{"compound": "gas-phase dissociative ionization e⁻ + SnMe3F → SnMe2F⁺ + CH3 + 2 e⁻", "method": "r²SCAN-D4//ωB97X-D3(BJ)", "remark": "not checked against measurements", "thermochemical threshold at 0 K [eV]": 9.81}
{"compound": "SiO2 on the polar faces of 4H-SiC (model 4)", "system": "Si atom (bonded to 4 C at 1.88 to 1.89 Å; 6.4 Å into the 4H-SiC from the interface at the C face (000-1) of 4H-SiC) in a stack", "method": "HSE06 ΔSCF", "remark": "atoms' shifts narrowly missed their lab check; one small model of the interface; the frozen core made Si's shifts 12% too large in test molecules", "ΔE_B(Si 2p) referenced to the average line position inside the 4H-SiC layer [eV]": 0.01}
{"compound": "Rh/Si(100)-p(2×2) (single adatom, clean surface with buckled dimers)", "system": "surface reaction allowed", "method": "DFT (PBEsol)", "remark": "the same calculation in r2SCAN+rVV10 missed its lab check; an atom lies within the surface; it reacts with the surface, and a lower structure may well be missing", "adatom adsorption energy vs. free atom, sign chosen so that positive means bound [eV]": 6.50}
{"compound": "distorted, bare (100) slab of cubic TaN", "system": "C atom (in C3H9Si; bonded to 3 H and Si; C-Si 1.89 Å; one of 2 alike) of reacted SiMe3Cl (split into C3H9Si (on Ta) and Cl (on Ta)), surface coverage 0.65 nm⁻²", "method": "PBEsol ΔSCF on r²SCAN+rVV10 geometries", "remark": "its lab check passed, but had no case like this; the thin slab distorts; the surface is metastable, as it has a lower form; the slab is probably too thin, so it may be 0.4 eV off; other products may be lower", "C 1s binding energy (referenced to the Fermi level, calibrated to one measured line) [eV]": 284.04}
{"compound": "reaction Al(EtCp)I* → Al(EtCp)* + I* on Al/Ni-terminated NiAl(110)", "method": "rev-vdW-DF2", "remark": "this method puts whole depositions too far uphill", "ΔE of reaction with adsorbates at infinite separation [eV]": -0.53}
{"compound": "gas-phase dissociative ionization e⁻ + SnMe3(NCO) → SnMe3⁺ + NCO + 2 e⁻", "method": "ωB97M-V//ωB97X-D3(BJ)", "remark": "not checked against measurements", "thermochemical threshold at 0 K [eV]": 10.49}
{"compound": "N occupying the oxygen site in amorphous 4:1:1 In-Ga-Zn oxide", "system": "O site, original bond lengths 2.07 Å (Ga) and 2.18, 2.19, 2.20 Å (In)", "method": "HSE06 hybrid DFT", "remark": "a learned potential made the glass; not checked against measurements, and a related check on crystals missed; a single hole may be bound too weakly; one site in one model", "(+/0) level's depth below the conduction band minimum [eV]": 0.55, "(0/-) level's depth below the conduction band minimum [eV]": 0.37, "(+/0) level relative to the valence band maximum [eV]": 1.65, "(0/-) level relative to the valence band maximum [eV]": 1.83}
{"compound": "amorphous InGaZnO4 (cooled at 270 K/ps)", "system": "Zn atom (bonded to 3 O; to 4 O without the defect; 3.05 Å from the defect) at an O vacancy holding one H (charge +1; as H on metal; the missing O was bonded to 2 In and 2 Zn; nearest metals In at 1.9 Å, In at 2.4 Å, Zn at 2.8 Å, Zn at 2.8 Å and Zn at 3.0 Å)", "method": "LAK on r²SCAN geometries", "remark": "such values missed their lab check; a learned potential made the glass", "⁶⁷Zn quadrupole coupling constant (C_Q) [MHz]": 55.6}